Computed values

We ran DFT-HSE06 on interstitial Nb inside the layer in free-standing monolayer 2H-WSe2 and found that its most positive stable charge state is 1 e and its most negative stable charge state is -1 e. When Si_i in ordered Mg0.75Cd0.25Te (P-43m) (chemically ordered alloy) is calculated with DFT-HSE06 (remark: a lower state may be missing; the guest may have taken a host atom's site; a further charge may be stable; this method missed its lab check), the highest stable charge state is 4 e. We ran DD-RSH-CAM on Mn_Al in ordered AlSb0.5As0.5 (P-4m2) (chemically ordered alloy) (remark: this method missed its lab check) and found that its highest stable charge state is 0.00 e and its lowest stable charge state is -1 e. We ran r²SCAN with HSE06 band edges on Mn_Mg in ordered Mg0.5Zn0.5O (Pmc21) (chemically ordered alloy) (remark: a charge may not be stable; this method missed its lab check) and found that its highest stable charge state is 3 e.